Computed values

An O atom (bonded to 2 In and 2 Ga; to 1 In and 2 Ga without the defect; 3.22 Å from the defect) at an O vacancy holding one H (charge -1; as H on metal; the missing O was bonded to 1 In and 2 Ga; nearest metals Ga at 1.8 Å, In at 2.1 Å, Ga at 2.1 Å, Ga at 3.4 Å and Ga at 3.6 Å) in amorphous In-Ga oxide (In:Ga = 1:5) was studied in HSE06 on r²SCAN geometries (remark: such values missed their lab check; a learned potential made the glass; metals trap two of the electrons, and in HSE06 such forms are almost never as stable as charge +1), where its quadrupole coupling C_Q of ¹⁷O equals -3.83 MHz.
A C atom (bonded to 3 H and N; C-N 1.46 Å; one of 5 alike) of intact adsorbed SiH(NMe2)3 on bare C54-TiSi2(001) (coverage 0.64 per nm²) was studied in PBEsol ΔSCF on r²SCAN+rVV10 geometries (remark: not checked against measurements; the thin slab distorts; the surface is metastable, as it has a lower form; the hole is probably overscreened in this small cell), where its core-level C 1s binding-energy shift (relative to C bonded to 3 H and N in gaseous SiH(NMe2)3, after adding the adsorbate-free surface's work function) equals -0.93 eV.